Relaxed structures from a DFT study of one Sc atom on free-standing monolayer 1T-TiS2 with one S vacancy in the upper face

They can include metastable forms and reference structures, such as a clean host or a free molecule. Learned potentials proposed many of the starting structures, and made any amorphous part.

A slab (S31ScTi16, net moment 3 μB), relaxed in r2SCAN+rVV10:
48
Lattice="13.645 0 0 -6.8225 11.8169 0 0 0 17" pbc="T T F"
S -0.396 2.164 6.602
S 3.839 2.038 6.938
S 9.963 2.107 6.934
S 1.655 10.82 7.048
S 5.149 10.821 6.967
S 1.73 4.667 7.138
S -1.88 5.03 7.063
S 3.407 7.746 7.053
S 6.841 7.736 7.062
S -0.008 7.823 7.107
S 6.874 1.99 7.223
S 5.214 4.895 7.16
S 8.459 4.996 7.209
S -3.465 7.981 7.304
S -1.748 10.828 7.274
Ti 1.665 1.86 7.506
S -5.232 11.318 7.711
Ti 11.604 1.145 8.043
Ti 6.658 9.591 8.268
Ti 3.371 9.787 8.346
Ti -0.277 4.014 8.383
Ti 1.71 6.767 8.451
Ti 0.123 9.752 8.516
Ti 8.485 0.955 8.581
Ti 3.628 3.919 8.567
Ti 10.099 4.057 8.61
Ti 5.07 6.783 8.576
Ti -1.697 6.872 8.585
Ti 5.284 0.957 8.677
Ti 6.888 3.945 8.717
Ti 8.525 6.88 8.697
Ti -3.154 9.77 8.801
S 1.558 2.486 9.691
S 3.569 11.813 9.734
S 11.916 2.778 9.75
S 5.117 8.92 9.837
S 0.014 5.794 9.905
S 1.786 8.773 9.873
S 3.372 5.86 9.954
S 8.357 9.152 10.032
S 0.165 11.728 10.015
S 5.116 2.907 10.077
S 8.565 2.905 10.05
S -3.398 5.925 10.069
S 6.785 5.943 10.073
S -1.55 8.783 10.092
Sc -5.238 11.725 10.122
S -2.95 11.686 10.398

A slab (S31ScTi16), relaxed in r2SCAN+rVV10:
48
Lattice="13.645 0 0 -6.8225 11.8169 0 0 0 17" pbc="T T F"
Sc 11.925 0.994 6.413
S 3.558 2.046 7.572
S 10.125 2.032 7.619
S 6.83 7.713 7.571
S 6.839 1.978 7.686
S -1.698 4.931 7.718
S 1.698 4.937 7.709
S 5.138 4.911 7.687
S 8.528 4.904 7.685
S -3.398 7.866 7.671
S 0 7.878 7.674
S 3.395 7.878 7.709
S -1.689 10.827 7.671
S 1.702 10.822 7.717
S -5.176 10.867 7.742
S -0.007 1.941 7.775
S 5.138 10.853 7.775
Ti 2.054 1.113 8.913
Ti 6.886 9.481 8.911
Ti 5.224 0.99 9.124
Ti 3.47 4.019 9.133
Ti 5.077 6.803 9.132
Ti 8.577 6.796 9.123
Ti -1.713 6.944 9.085
Ti 1.699 6.897 9.089
Ti -3.401 9.841 9.069
Ti -0.048 9.828 9.084
Ti 8.392 0.936 9.176
Ti 11.638 1.159 9.173
Ti 6.843 3.926 9.16
Ti 0.009 4.068 9.18
Ti 10.209 4.081 9.175
Ti 3.304 9.776 9.18
S 1.693 2.868 10.44
S 5.186 8.917 10.439
S 3.381 0.02 10.467
S 5.122 2.955 10.535
S 8.524 2.957 10.529
S 6.825 5.904 10.534
S -1.74 8.883 10.516
S 8.495 8.879 10.466
S -1.701 2.981 10.568
S -0.008 5.944 10.552
S 3.382 5.926 10.564
S -3.383 5.961 10.587
S 1.67 8.853 10.551
S -0.032 11.766 10.587
S 3.391 11.8 10.567

A slab (S31ScTi16, net moment 1 μB), relaxed in r2SCAN+rVV10:
48
Lattice="13.645 0 0 -6.8225 11.8169 0 0 0 17" pbc="T T F"
Sc 5.096 8.868 6.476
S 3.543 2.046 7.542
S 10.104 2.049 7.516
S 6.88 7.679 7.474
S 6.815 1.981 7.628
S -1.712 4.945 7.635
S 5.125 4.91 7.633
S 8.521 4.893 7.601
S -3.399 7.906 7.629
S 3.344 7.856 7.632
S -0.004 1.907 7.697
S 1.689 4.939 7.665
S -0.004 7.875 7.663
S -1.694 10.829 7.671
S 1.711 10.817 7.673
S 5.177 10.876 7.694
S -5.178 10.859 7.759
Ti 2.001 1.156 8.864
Ti 11.666 1.23 8.854
Ti 6.888 9.492 8.95
Ti -0.017 3.903 9.038
Ti 10.173 4.07 9.045
Ti -1.741 6.906 9.043
Ti 8.599 6.868 9.04
Ti 5.226 0.988 9.103
Ti 8.435 1.007 9.074
Ti 6.848 3.936 9.089
Ti 3.469 4.017 9.097
Ti 1.554 6.808 9.13
Ti 5.099 6.759 9.145
Ti -0.051 9.834 9.08
Ti -3.417 9.868 9.103
Ti 3.31 9.908 9.182
S 3.364 0.056 10.445
S 10.316 0.065 10.432
S 1.701 2.89 10.426
S 11.905 2.922 10.425
S 5.171 8.888 10.425
S 5.131 2.967 10.488
S 8.526 2.971 10.48
S -3.389 5.92 10.511
S -0.046 5.865 10.507
S 3.366 5.934 10.513
S 6.848 5.905 10.467
S 8.539 8.832 10.48
S -1.717 8.863 10.498
S 1.705 8.856 10.496
S 0.005 11.795 10.524

A slab (S31ScTi16, net moment 3 μB), relaxed in r2SCAN+rVV10:
48
Lattice="13.645 0 0 -6.8225 11.8169 0 0 0 17" pbc="T T F"
Sc -6.818 11.814 6.467
S 3.565 2.067 7.526
S 10.072 2.063 7.513
S 6.815 7.696 7.526
S -0.004 2.006 7.619
S 6.817 1.999 7.637
S -1.711 4.947 7.63
S 5.131 4.916 7.646
S 8.5 4.914 7.637
S 1.702 4.953 7.646
S -3.391 7.858 7.633
S 0.006 7.874 7.624
S 3.384 7.866 7.646
S -5.084 10.813 7.62
S -1.678 10.825 7.633
S 1.683 10.825 7.63
S 5.083 10.817 7.619
Ti 2.051 1.185 8.875
Ti 11.587 1.188 8.864
Ti 6.821 9.448 8.875
Ti -1.685 6.903 9.043
Ti 1.681 6.907 9.043
Ti 0.002 9.825 9.043
Ti 5.227 0.974 9.082
Ti 8.412 0.985 9.076
Ti 6.817 3.942 9.14
Ti 3.456 4.041 9.093
Ti 10.175 4.039 9.075
Ti -0.021 4.129 9.085
Ti 5.05 6.804 9.093
Ti 8.593 6.803 9.082
Ti -3.222 9.738 9.079
Ti 3.235 9.77 9.085
S 3.346 0.012 10.375
S 10.293 0.021 10.38
S 1.68 2.892 10.381
S 11.951 2.893 10.38
S 5.158 8.916 10.381
S 8.485 8.913 10.375
S 5.112 2.954 10.49
S 8.527 2.955 10.489
S -3.387 5.922 10.52
S 0.007 5.929 10.523
S 3.382 5.925 10.533
S 6.82 5.912 10.49
S -1.68 8.848 10.531
S 1.691 8.846 10.522
S 0 11.789 10.52

A slab (S31ScTi16, net moment 3 μB), relaxed in r2SCAN+rVV10:
48
Lattice="13.645 0 0 -6.8225 11.8169 0 0 0 17" pbc="T T F"
S -5.118 10.663 6.204
S -3.375 7.636 6.349
S 6.779 7.617 6.329
S 6.901 2.074 6.545
S 10.1 2.081 6.484
S 3.383 7.81 6.531
S 1.696 10.83 6.525
S -1.712 10.937 6.54
S 5.104 10.915 6.474
S 8.508 4.844 6.585
S 0.018 7.822 6.553
S -1.666 4.828 6.689
S 5.069 4.823 6.721
S 1.72 4.721 6.816
Ti 6.901 9.582 7.416
S 0.204 1.646 7.538
Ti -3.525 9.603 7.45
S 3.177 1.634 7.627
Ti 11.602 1.056 7.777
Ti 5.443 1.028 7.882
Ti 8.511 6.734 7.949
Ti 0.017 9.821 7.906
Ti 3.418 9.813 7.878
Ti 8.532 0.981 8.01
Ti -1.703 6.93 8.007
Ti 1.699 6.905 7.999
Ti 5.088 6.898 7.983
Ti 6.845 3.969 8.145
Ti 10.153 3.985 8.114
Ti -0.095 4.057 8.175
Ti 3.483 4.074 8.27
S -5.137 8.988 9.05
S -1.869 8.948 9.192
S 5.28 8.965 9.168
S 1.712 8.911 9.349
S -3.434 5.986 9.423
S 6.836 6.001 9.442
S -0.025 11.753 9.412
S 3.491 11.766 9.367
S 8.54 2.914 9.495
S -0.051 6.011 9.5
S 3.457 6.066 9.527
S 11.811 2.899 9.611
S 5.264 2.901 9.695
Ti 3.25 1.718 9.917
Sc 0.189 1.509 9.998
S 1.714 3.422 10.101
S 1.992 0.072 10.796

A slab (S31ScTi16, net moment 3 μB), relaxed in r2SCAN+rVV10:
48
Lattice="13.645 0 0 -6.8225 11.8169 0 0 0 17" pbc="T T F"
S 10.003 2.055 6.815
S 6.766 7.621 6.815
S -0.106 2.029 6.953
S 8.447 4.874 6.953
S -1.779 4.966 6.952
S -3.426 7.802 6.961
S -0.036 7.875 6.995
S 3.363 7.861 7.001
S -5.129 10.71 6.957
S 1.669 10.806 7.003
S 5.184 10.868 7.006
S 6.779 1.97 7.062
S 1.649 4.923 7.059
S 5.067 4.859 7.105
S -1.75 10.824 7.109
S 3.426 1.969 7.701
Ti 11.601 1.17 8.067
Ti 6.809 9.448 8.064
Sc 1.411 0.814 8.398
Ti 8.483 0.942 8.441
Ti -0.208 4.026 8.361
Ti 10.117 3.994 8.404
Ti 8.513 6.747 8.413
Ti 5.027 6.848 8.434
Ti -1.731 6.885 8.447
Ti 1.625 6.988 8.441
Ti -3.449 9.627 8.374
Ti 3.425 9.864 8.363
Ti 5.405 0.825 8.509
Ti 6.866 3.946 8.514
Ti 3.303 4.255 8.501
Ti 0.02 9.771 8.453
S 10.337 0.034 9.729
S 11.865 2.855 9.724
S 8.39 8.826 9.723
S 5.192 8.915 9.717
S -0.065 5.913 9.843
S 10.214 5.897 9.846
S 8.563 2.938 9.866
S 6.813 5.93 9.86
S -1.748 8.817 9.854
S 1.75 8.89 9.863
S 3.37 6.043 9.963
S 0.112 11.722 9.972
S 1.439 3.036 10.053
S 5.311 3.019 10.095
S -3.602 11.533 10.093
Ti 3.377 1.931 10.185

A slab (S31ScTi16, net moment 3 μB), relaxed in r2SCAN+rVV10:
48
Lattice="13.645 0 0 -6.8225 11.8169 0 0 0 17" pbc="T T F"
S 3.605 2.149 6.814
S 10.045 2.125 6.814
S 0.003 1.895 7.005
S 6.826 2.063 6.951
S -1.701 4.969 7.003
S 1.697 4.975 7.001
S -0.016 7.91 6.995
S -5.018 10.906 6.956
S -1.647 10.883 6.959
S 1.633 10.874 6.952
S 5.014 10.895 6.955
S 5.147 5.002 7.107
S 8.507 4.959 7.055
S -3.429 7.92 7.111
S 3.383 7.928 7.059
S 6.831 7.865 7.7
Ti 2.045 1.196 8.062
Ti 11.61 1.185 8.068
Ti 5.238 1.071 8.412
Ti 8.422 1.057 8.403
Ti -0.009 3.919 8.362
Ti 3.406 4.042 8.434
Ti 10.248 3.997 8.44
Ti 1.581 6.917 8.441
Ti -0.007 9.873 8.447
Ti -3.239 9.991 8.372
Ti 3.232 9.983 8.362
Sc 6.825 10.185 8.399
Ti 6.839 3.897 8.511
Ti 8.806 6.715 8.509
Ti 4.789 6.835 8.504
Ti -1.634 6.915 8.454
S 3.375 0.139 9.721
S 10.282 0.113 9.725
S 11.963 2.848 9.73
S 1.699 2.864 9.715
S 6.823 0.023 9.846
S 1.668 8.916 9.844
S 8.559 2.932 9.864
S 5.094 2.952 9.857
S -0.002 5.857 9.862
S -1.689 8.923 9.853
S -3.273 5.858 9.972
S 3.275 5.877 9.963
S 6.868 5.708 10.093
S 4.912 9.048 10.053
S -4.969 9.178 10.095
Ti 6.841 7.926 10.186

A slab (S31ScTi16), relaxed in r2SCAN+rVV10:
48
Lattice="13.645 0 0 -6.8225 11.8169 0 0 0 17" pbc="T T F"
Sc -1.698 2.943 6.477
S 3.549 2.02 7.518
S 10.026 1.994 7.474
S 6.826 7.705 7.54
S 6.802 1.97 7.598
S 5.132 4.899 7.625
S 8.512 4.904 7.627
S -1.691 4.973 7.63
S -1.679 10.807 7.642
S 1.722 10.783 7.63
S 0.003 1.876 7.702
S 1.69 4.905 7.683
S 3.403 7.85 7.672
S -3.386 7.858 7.66
S 0.001 7.864 7.671
S -5.17 10.848 7.702
S 5.166 10.851 7.756
Ti 2.061 1.082 8.858
Ti 11.597 1.088 8.949
Ti 6.818 9.484 8.864
Ti 8.485 0.927 9.038
Ti -3.433 9.85 9.038
Ti 0.033 9.851 9.048
Ti 5.274 0.954 9.051
Ti 6.83 3.896 9.086
Ti 3.488 3.992 9.077
Ti 10.145 3.985 9.127
Ti 5.068 6.774 9.094
Ti 8.572 6.775 9.098
Ti 1.724 6.928 9.077
Ti -1.711 7.025 9.129
Ti 3.433 9.834 9.106
Ti 0.096 3.975 9.193
S 3.401 0.018 10.422
S 1.713 2.824 10.43
S 11.924 2.881 10.433
S 5.186 8.853 10.443
S 8.473 8.874 10.422
S 5.131 2.926 10.475
S 8.508 2.921 10.474
S -3.381 5.91 10.521
S -0.017 5.892 10.497
S 3.385 5.895 10.523
S 6.827 5.868 10.485
S 1.705 8.85 10.5
S -1.732 8.892 10.504
S -0.003 11.771 10.515
S 3.377 11.805 10.485

A slab (S31ScTi16, net moment 3 μB), relaxed in r2SCAN+rVV10:
48
Lattice="13.645 0 0 -6.8225 11.8169 0 0 0 17" pbc="T T F"
S 0.304 2.287 6.597
Sc 12.804 0.316 6.845
S 3.54 2.054 6.879
S -3.479 7.827 6.921
S -5.471 10.803 6.932
S -1.729 10.83 6.925
S 8.527 4.824 7.027
S -1.72 4.871 6.969
S 1.815 5.017 6.985
S 0.001 7.872 6.979
S 6.909 1.908 7.081
S 5.186 4.941 7.085
S 6.749 7.863 7.118
S 10.543 1.589 7.345
S 3.432 7.999 7.26
S 1.803 10.723 7.275
Ti 1.874 1.168 8.17
Ti -1.733 6.913 8.3
Ti -3.448 9.822 8.283
Ti 5.102 0.978 8.398
Ti 0.096 4.094 8.354
Ti 8.558 6.755 8.401
Ti -0.206 9.786 8.401
Ti 6.884 3.874 8.516
Ti 3.514 4.001 8.451
Ti 10.295 4.044 8.474
Ti 1.663 6.826 8.463
Ti 8.299 0.809 8.637
Ti 5.102 6.818 8.61
Ti 6.933 9.529 8.684
Ti 3.064 9.611 8.958
S 13.217 0.098 9.271
Ti 11.243 1.3 9.494
S 1.664 2.896 9.715
S -3.561 11.802 9.663
S -3.393 5.945 9.846
S -0.066 5.951 9.813
S -1.849 8.823 9.781
S 5.109 2.908 9.863
S 8.628 2.874 9.887
S 3.363 5.842 9.944
S 6.884 5.829 9.918
S -5.021 8.777 9.907
S -0.214 11.714 9.935
S 5.116 8.871 10.002
S -1.626 3.305 10.111
S 1.405 8.691 10.083
S 3.023 11.586 10.403

A slab (S31ScTi16, net moment 3 μB), relaxed in r2SCAN+rVV10:
48
Lattice="13.645 0 0 -6.8225 11.8169 0 0 0 17" pbc="T T F"
S 3.565 2.066 6.886
S 9.983 2.117 6.916
S 6.824 7.591 6.926
S -0.012 1.983 6.962
S 1.727 4.968 7.033
S -5.108 10.822 6.955
S -1.656 10.841 7.026
S 6.786 2 7.072
S 5.116 4.886 7.078
S 8.481 4.899 7.077
S -1.741 4.953 7.06
S -3.404 7.831 7.061
S 0.006 7.879 7.059
S 3.433 7.903 7.127
S 1.733 10.848 7.111
S 5.296 10.933 7.57
Ti 1.969 1.132 8.085
Ti 11.698 1.381 8.122
Ti 7.066 9.448 8.124
Ti 0.016 4.01 8.39
Ti -3.325 9.829 8.392
Ti 5.203 0.964 8.497
Ti 8.43 1.023 8.503
Ti 3.435 4.026 8.508
Ti 10.147 4.049 8.517
Ti 5.099 6.799 8.513
Ti 8.581 6.762 8.527
Ti -1.714 6.896 8.48
Ti 1.652 6.887 8.478
Ti -0.039 9.818 8.477
Ti 3.24 9.769 8.532
Ti 6.787 3.921 8.576
S 3.282 0.044 9.731
S 1.675 2.819 9.73
S -1.663 2.892 9.83
S -5.145 8.931 9.836
S 10.215 0.124 9.936
S 5.076 2.933 9.917
S 8.508 2.97 9.94
S 0.001 5.876 9.886
S 3.373 5.883 9.931
S 6.824 5.887 9.945
S 5.215 8.791 9.937
S -1.733 8.874 9.893
S -0.046 11.801 9.928
S -3.37 5.93 9.971
S 1.681 8.846 9.973
Sc 5.597 11.109 10.114

A slab (S31ScTi16), relaxed in r2SCAN+rVV10:
48
Lattice="13.645 0 0 -6.8225 11.8169 0 0 0 17" pbc="T T F"
S 7.034 2.034 6.436
S -3.328 7.711 6.442
S -0.047 2.034 6.473
S 10.309 1.982 6.534
S 5.219 4.941 6.539
S 8.592 4.899 6.5
S 6.879 7.81 6.534
S -1.655 4.901 6.551
S 1.815 4.921 6.593
S 0.098 7.863 6.579
S 3.491 7.865 6.569
S 1.796 10.808 6.571
S 5.203 10.799 6.593
S -1.686 10.856 6.616
S 3.471 1.911 6.661
S -5.003 10.859 6.653
Ti 1.531 1.118 7.729
Ti 5.488 1.137 7.748
Ti -3.325 9.5 7.749
Ti 11.862 0.926 7.918
Ti 3.627 4.017 7.926
Ti 0.061 4.098 7.914
Ti 6.911 9.652 7.918
Ti 8.697 0.976 7.981
Ti 6.952 4.01 8.009
Ti 10.195 4.013 7.955
Ti -1.569 6.808 8.002
Ti 8.574 6.779 8.016
Ti 1.799 6.943 7.995
Ti 5.177 6.9 8.027
Ti 3.463 9.81 7.98
Ti 0.051 9.862 7.963
S 6.845 0.039 9.334
S 5.21 2.888 9.341
S -4.976 8.87 9.34
S -1.692 8.887 9.337
S 1.845 2.912 9.414
S -1.688 2.988 9.449
S 8.615 2.956 9.402
S -3.33 5.898 9.413
S 0.11 5.923 9.446
S 3.497 5.883 9.411
S 6.878 5.91 9.449
S 1.757 8.878 9.412
S 5.217 8.854 9.41
S -6.674 11.756 9.402
S 3.489 11.781 9.436
Sc 0.055 1.953 10.564

A slab (S31ScTi16, net moment 3 μB), relaxed in r2SCAN+rVV10:
48
Lattice="13.645 0 0 -6.8225 11.8169 0 0 0 17" pbc="T T F"
S 3.673 2.083 6.812
S 6.872 7.679 6.813
S 5.207 4.922 6.945
S 0.126 2.054 6.955
S 8.554 4.932 7.042
S 1.79 4.988 6.956
S 3.42 7.832 6.953
S -3.361 7.9 7.002
S 0.031 7.883 6.995
S 5.128 10.746 6.955
S -1.657 10.833 7.005
S -5.172 10.909 7.011
S 6.914 1.992 7.106
S -1.667 4.923 7.108
S 1.744 10.818 7.059
S 10.237 2.021 7.7
Ti 2.072 1.208 8.065
Ti 6.841 9.501 8.073
Sc 12.244 0.855 8.396
Ti 5.214 0.965 8.436
Ti 0.228 4.049 8.367
Ti 3.566 4.034 8.41
Ti 5.138 6.802 8.401
Ti 1.735 6.908 8.447
Ti 8.591 6.915 8.439
Ti -1.644 6.981 8.448
Ti 3.45 9.663 8.363
Ti -0.032 9.765 8.444
Ti -3.423 9.885 8.369
Ti 8.324 0.765 8.505
Ti 6.806 4.009 8.502
Ti 10.219 4.31 8.491
S 3.341 0.077 9.72
S 1.821 2.893 9.721
S 5.245 8.885 9.727
S 8.458 8.972 9.733
S 0.071 5.926 9.85
S 3.444 5.935 9.843
S 1.743 8.837 9.844
S 5.113 2.974 9.857
S 6.828 5.984 9.862
S -1.742 8.92 9.864
S -3.377 6.082 9.967
S -0.086 11.752 9.967
S -1.341 2.949 10.095
S 8.39 3.135 10.082
S 3.472 11.589 10.051
Ti 10.297 2.005 10.188
